Calculated properties

An O atom (bonded to 1 H at 0.97 Å, 1 Ga at 1.95 Å and 2 Zn at 2.02 to 2.10 Å; bonded to the added H; 2.4 Å into the amorphous InGa3Zn2O8 from the interface) at W on Ga's site with added H (charge +4; 2.5 Å into the amorphous InGa3Zn2O8 from the interface) in a stack of amorphous Al2O3 on amorphous InGa3Zn2O8 was studied in PBEsol ΔSCF on HSE06 geometries (remark: atoms' shifts narrowly missed their lab check; one small model of the interface; includes a wider rearrangement of the stack; an unsure alignment; a lower structure may be missing), where its EB − ⟨EB⟩ for O 1s (average taken inside the amorphous InGa₃Zn₂O₈ without the defect) equals 2.67 eV, its O 1s core-level shift in the initial-state approximation, relative to the average for atoms inside the amorphous InGa₃Zn₂O₈ in the absence of the defect equals 2.03 eV and its O 1s binding energy shift arising from final-state effects, relative to the average line inside the amorphous InGa₃Zn₂O₈ in the absence of the defect equals 0.64 eV.
An O atom (bonded to 2 Zr at 2.05 to 2.15 Å and 1 Hf at 2.21 Å; 1.5 Å from the defect's centre; 3.2 Å into the amorphous Hf0.5Zr0.5O2 from the interface) at an O vacancy (charge +2; 2.7 Å into the amorphous Hf0.5Zr0.5O2 from the interface) in a stack of amorphous Hf0.5Zr0.5O2 on amorphous SiO2 was studied in HSE06 ΔSCF (remark: atoms' shifts narrowly missed their lab check; one small model of the interface; includes a wider rearrangement of the stack; atoms move off their sites), where its EB − ⟨EB⟩ for O 1s (average taken inside the amorphous Hf₀.₅Zr₀.₅O₂ without the defect) equals 0.46 eV.
Within r²SCAN ΔSCF, an O atom (of a hydroxyl; neighbours In at 2.23 Å (which has 6 O), In at 2.24 Å (6 O), Zn at 2.34 Å (6 O); H at 0.974 Å; 0.97 Å from the defect) at interstitial H (charge +1; as a hydroxyl; nearest metals In at 2.4 Å, Zn at 2.5 Å, Zn at 2.6 Å, In at 2.6 Å and In at 2.6 Å) in amorphous In-Ga-Zn oxide (In:Ga:Zn = 3:1:1) (remark: a learned potential made the glass; without the cell's charged background, about 0.2 eV higher per unit of positive charge) is found to have an O 1s core-level binding energy shift relative to the O average in the defect-free film of 1.09 eV.
An O atom (of a hydroxyl; neighbours Ga at 1.86 Å (which has 4 O), Zn at 2.07 Å (5 O); H at 0.969 Å; 0.97 Å from the defect) at interstitial H (charge -1; as a hydroxyl; nearest metals Ga at 2.3 Å, Zn at 2.5 Å, Zn at 3.0 Å, In at 3.2 Å and Zn at 3.4 Å) in amorphous multicomponent oxide with In, Ga and Zn cations in a mole ratio of 1:3:2 was studied in HSE06 ΔSCF on r²SCAN geometries (remark: a learned potential made the glass; metals trap two of the electrons, and in HSE06 such forms are almost never as stable as charge +1; without the cell's charged background, about 0.2 eV higher per unit of positive charge), where its O 1s core-level binding energy shift relative to the O average in the defect-free film equals 1.94 eV.
An O atom (of a hydroxyl; neighbours Ga at 1.93 Å (which has 5 O), Ga at 2.11 Å (4 O); H at 0.968 Å; 0.97 Å from the defect) at interstitial H (charge -1; as a hydroxyl; nearest metals Ga at 2.4 Å, Ga at 2.6 Å, Zn at 2.7 Å, Ga at 3.0 Å and Ga at 3.2 Å) in amorphous Ga-Zn-O with Ga:Zn = 5:1 was studied in HSE06 ΔSCF on r²SCAN geometries (remark: a learned potential made the glass; metals trap two of the electrons; includes a lasting rearrangement of the glass; without the cell's charged background, about 0.2 eV higher per unit of positive charge), where its O 1s core-level binding energy shift relative to the O average in the defect-free film equals 0.61 eV.
Within HSE06 ΔSCF on r²SCAN geometries, a P dopant on a Ge site adjacent to an Y dopant on a Ge site in α-quartz germanium oxide (charge 0, atom: O with 1 P at 1.49 Å and 1 Y at 2.20 Å, 1.5 Å from the defect) (remark: such values missed their lab check) is found to have an O 1s core-level shift (CLS) referenced to the ideal bulk crystal of 0.15 eV.
Within PBEsol ΔSCF on r²SCAN+rVV10 geometries, an O atom (in CH2O2; bonded to H and C) of reacted HCOOH (inserted into a surface Si-Si bond) on silicon (100) surface in the 2×1 reconstruction with one fluorine atom bonded to each dimer atom (adsorbed at an areal density of 0.85/nm²) (remark: not checked against measurements; other products may be lower) is found to have a XPS chemical shift of O 1s vs. O bonded to H and C in the free HCOOH molecule of -1.46 eV.
An O atom (bonded to 3 Hf at 2.06 to 2.11 Å; 3.9 Å from the defect's centre; 2.1 Å into the amorphous HfO2 from the interface) at interstitial H (charge +1; 5.8 Å into the amorphous HfO2 from the interface) in a stack of non-crystalline HfO₂ layer over a non-crystalline SiO₂ underlayer was studied in PBEsol ΔSCF on HSE06 geometries (remark: atoms' shifts narrowly missed their lab check; one small model of the interface), where its EB − ⟨EB⟩ for O 1s (average taken inside the amorphous HfO₂ without the defect) equals 0.17 eV, its O 1s core-level shift in the initial-state approximation, relative to the average for atoms inside the amorphous HfO₂ in the absence of the defect equals 0.15 eV and its O 1s binding energy shift arising from final-state effects, relative to the average line inside the amorphous HfO₂ in the absence of the defect equals 0.02 eV.
Within PBEsol ΔSCF on r²SCAN+rVV10 geometries, an O atom (in C2H3O; bonded to C, and to 3 Ti of the surface) of reacted acetic acid (split into C2H3O (on Ti) and OH (on Ti)) on bare (0001)-oriented titanium surface (adsorbed at an areal density of 0.84/nm²) (remark: not checked against measurements; other products may be lower) is found to have an O 1s BE shift (after adding the work function of the surface without adsorbates, reference: O attached to C in AcOH vapor) of -1.39 eV.
Within r²SCAN ΔSCF, an O atom (bonded to 3 Al at 1.74 to 1.90 Å; 3.6 Å into the amorphous Al2O3 from the electrode's outer plane) in a stack of TaN(001)/amorphous Al₂O₃/TaN(001) (remark: atoms' shifts narrowly missed their lab check; one small model of the interface; the stack has a lower, rebuilt form; the shift's zero is unsure by a few tenths of an eV) is found to have an O 1s binding energy shift relative to the average in amorphous Al₂O₃ at 3 to 5.5 Å from the metal of -0.38 eV.
A Mg dopant on a Hf site adjacent to a Sr dopant on a Hf site in ordered Hf₀.₅Zr₀.₅O₂ (Pc) (polar orthorhombic phase, Hf and Zr in alternate (001) planes, charge 0, atom: O with 1 O at 1.51 Å, 1 Mg at 1.99 Å, 1 Zr at 2.23 Å and 1 Sr at 2.90 Å, 2.0 Å from the defect) was studied in HSE06 ΔSCF on r²SCAN geometries (remark: such values missed their lab check), where its ΔEB(O 1s) relative to the same site in the perfect lattice equals 2.45 eV and its O 1s core-level binding energy shift relative to the average over O sites in the perfect crystal equals 2.21 eV.
An O atom (bonded to C and Si, and to Zr of the surface; accepting an H bond from O) of intact adsorbed SiMe3(OEt) on hydroxylated monoclinic ZrO2(-111), with 4.5 bridging OH per nm² (coverage 0.75 per nm²) was studied in r²SCAN ΔSCF on r²SCAN+rVV10 geometries (remark: not checked against measurements; a bond of the surface opens), where its core-level O 1s binding-energy shift (relative to O bonded to C and Si in gaseous SiMe3(OEt)) equals 0.34 eV, its initial-state part of the O 1s shift (relative to O bonded to C and Si in gaseous SiMe3(OEt)) equals 1.79 eV and its final-state (screening) part of the O 1s shift (relative to O bonded to C and Si in gaseous SiMe3(OEt)) equals -1.45 eV.
Within PBEsol ΔSCF on r²SCAN+rVV10 geometries, an O atom (bonded to C and Hf, and to Hf of the surface; one of 2 alike) of intact adsorbed Hf(OiPr)4 on hydroxylated monoclinic HfO2(-111), with 2.3 terminal OH and 2.3 bridging OH per nm² (coverage 0.57 per nm²) (remark: not checked against measurements) is found to have a core-level O 1s binding-energy shift (relative to O bonded to C and Hf in gaseous Hf(OiPr)4) of -0.18 eV.
Within HSE06 ΔSCF on r²SCAN geometries, an O atom (neighbours Zn at 1.90 Å (which has 4 O), Zn at 1.95 Å (4 O), Zn at 1.96 Å (4 O), In at 2.16 Å (6 O); 2.7 Å from the defect) at an O vacancy holding one H (charge -1; as H on metal; the missing O was bonded to 2 In, 1 Ga and 1 Zn; nearest metals In at 1.8 Å, In at 2.2 Å, Ga at 2.4 Å, Zn at 2.8 Å and Zn at 3.4 Å) in amorphous multicomponent oxide with In, Ga and Zn cations in a mole ratio of 2:1:3 (remark: not checked against measurements; a learned potential made the glass; it may ionize in a larger cell; metals trap two of the electrons, and in HSE06 such forms are almost never as stable as charge +1; includes a lasting rearrangement of the glass; without the cell's charged background, about 0.2 eV higher per unit of positive charge) is found to have an O 1s core-level binding energy shift relative to the O average in the defect-free film of 0.10 eV.
An O atom (bonded to 1 Al at 1.77 Å, 1 Hf at 1.99 Å and 1 Ti at 2.04 Å; bonded to the added Al; 2.0 Å into the monoclinic HfO2(010) from the electrode's outer plane) at Al on Hf's site (3.3 Å into the monoclinic HfO2(010) from the electrode's outer plane) in a stack of TiN(001)/m-HfO₂(010)/TiN(001) stack was studied in LAK ΔSCF on r²SCAN geometries (remark: atoms' shifts narrowly missed their lab check; one small model of the interface; the stack has a lower, rebuilt form; the shift's zero is unsure by a few tenths of an eV), where its BE(O 1s) − mean BE(O 1s in defect-free monoclinic HfO₂(010), 3–5.5 Å from the metal) equals -0.57 eV.
Within r²SCAN ΔSCF on r²SCAN+rVV10 geometries, an O atom (bonded to Mo, and to C of the surface) of intact adsorbed MoO2Cl2 on bare diamond(100), with symmetric dimers (2×1) (coverage 0.99 per nm²) (remark: not checked against measurements; partly dissociated, with a bond stretched by over 18%) is found to have an O 1s core-level shift (CLS) from the line of O bound to Mo in gas-phase MoO₂Cl₂ of -1.40 eV, an initial-state contribution to the O 1s core-level shift relative to O bonded to Mo in gas-phase MoO₂Cl₂ of -0.15 eV and a screening contribution to the O 1s binding energy shift with respect to O bound to Mo in gaseous MoO₂Cl₂ of -1.25 eV.
Within HSE06 ΔSCF on r²SCAN geometries, an O atom (neighbours Zn at 1.96 Å (which has 4 O), Zn at 1.98 Å (4 O), Zn at 2.03 Å (4 O), In at 2.20 Å (5 O); 2.44 Å from the defect) at an O vacancy (charge 0; the missing O was bonded to 2 In and 2 Zn; nearest metals In at 1.6 Å, In at 1.9 Å, Zn at 2.3 Å, Zn at 2.7 Å and Zn at 2.9 Å) in amorphous multicomponent oxide with In, Ga and Zn cations in a mole ratio of 5:1:6 (remark: not checked against measurements; a learned potential made the glass) is found to have an O 1s core-level binding energy shift relative to the O average in the defect-free film of 0.54 eV.
An O atom (neighbours Zn at 1.91 Å (which has 4 O), Zn at 1.96 Å (4 O), Zn at 2.02 Å (4 O), Zn at 2.02 Å (3 O); 2.6 Å from the defect) at an O vacancy holding one H (charge -1; as H on metal; the missing O was bonded to 4 Zn; nearest metals Zn at 1.7 Å, Zn at 1.8 Å, Zn at 1.9 Å, Zn at 2.1 Å and Zn at 3.2 Å) in amorphous In-Zn-O with In:Zn = 1:5 was studied in r²SCAN ΔSCF (remark: not checked against measurements; a learned potential made the glass; it may ionize in a larger cell; metals trap two of the electrons, and in HSE06 such forms are almost never as stable as charge +1; without the cell's charged background, about 0.2 eV higher per unit of positive charge), where its O 1s core-level binding energy shift relative to the O average in the defect-free film equals -0.12 eV.
Within r²SCAN ΔSCF, an O atom (neighbours In at 2.11 Å (which has 5 O), In at 2.14 Å (6 O), In at 2.18 Å (5 O); 3.76 Å from the defect) at an O vacancy with one H 2.5 Å away (charge -1; as H on metal; the missing O was bonded to 3 In; the metals nearest to the vacant site are In at 1.7 Å, In at 2.0 Å, In at 2.5 Å, In at 3.3 Å and In at 4.0 Å) in amorphous form of In₂O₃ (remark: not checked against measurements; a learned potential made the glass; it may ionize in a larger cell; metals trap two of the electrons, and in HSE06 such forms are almost never as stable as charge +1; without the cell's charged background, about 0.2 eV higher per unit of positive charge) is found to have an O 1s core-level binding energy shift relative to the O average in the defect-free film of -0.49 eV.
Within PBEsol ΔSCF on r²SCAN+rVV10 geometries, an O atom (in C4H12NOSi; bonded to H and Si; accepting an H bond from O, donating an H bond to O) of the adsorbed product of the step O-SiH2(NHtBu)* + OH → O-SiH(NHtBu)(OH)* + H (earlier: SiH2(NHtBu)2 binds at O-H and loses NHtBu as tBuNH2) on (101)-oriented α-cristobalite SiO₂ with a single-silanol surface concentration of 4.9 × 10¹⁴ cm⁻² (adsorbed at an areal density of 0.61/nm²) (remark: not checked against measurements; the product may have lower forms) is found to have an oxygen 1s core-electron binding energy shift (ΔCEBE) from O bonded to 2 H in gaseous H₂O of -1.91 eV.
An O atom (bonded to 1 H at 0.97 Å, 1 Si at 1.68 Å and 1 Zr at 2.36 Å; bonded to the added H; 0.3 Å into the amorphous Hf0.5Zr0.5O2 from the SiO2/Hf0.5Zr0.5O2 interface nearest the channel's lower face) at interstitial H (charge +1; 1.0 Å into the amorphous Hf0.5Zr0.5O2 from the SiO2/Hf0.5Zr0.5O2 interface nearest the channel's lower face) in a stack of Hf₀.₅Zr₀.₅O₂/SiO₂/(001) Si heterostructure was studied in r²SCAN ΔSCF on HSE06 geometries (remark: atoms' shifts narrowly missed their lab check; one small model of the interface; a final state kept from drawing electrons into an empty level), where its O 1s BE shift vs. the same atom without the defect equals 3.18 eV.
An O atom (bonded to 1 H at 0.97 Å and 3 Zr at 2.17 to 2.66 Å; bonded to the added H; 2.0 Å into the amorphous ZrO2 from the interface) at interstitial H (charge +1; 2.4 Å into the amorphous ZrO2 from the interface) in a stack of amorphous ZrO2 on amorphous Al2O3 was studied in r²SCAN ΔSCF on HSE06 geometries (remark: atoms' shifts narrowly missed their lab check; one small model of the interface), where its O 1s BE shift vs. the same atom without the defect equals 2.00 eV.
Within LAK ΔSCF on r²SCAN geometries, an O atom (neighbours Ga at 1.91 Å (which has 5 O), Ga at 1.96 Å (5 O), Ga at 1.99 Å (5 O); 2.78 Å from the defect) at interstitial H (charge -1; as H on metal; nearest metals Ga at 1.5 Å, Ga at 2.5 Å, Ga at 2.8 Å, Ga at 3.0 Å and Ga at 3.2 Å) in amorphous form of Ga₂O₃ (remark: not checked against measurements; a learned potential made the glass; usually not the lowest form at this charge; includes a lasting rearrangement of the glass; without the cell's charged background, about 0.2 eV higher per unit of positive charge) is found to have an O 1s core-level binding energy shift relative to the O average in the defect-free film of -0.93 eV.
Within HSE06 ΔSCF on r²SCAN geometries, Y on La's site next to a vacancy of O in hexagonal La2O3 (P-3m1) (charge 0, on the O site with 6 La at 2.73 Å, atom: O with 5 La at 2.68 to 2.75 Å and 1 Y at 2.80 Å, 2.8 Å from the defect) (remark: such values missed their lab check) is found to have a ΔEB(O 1s) relative to the same site in the perfect lattice of -0.08 eV and an O 1s core-level binding energy shift relative to the average over O sites in the perfect crystal of -0.34 eV.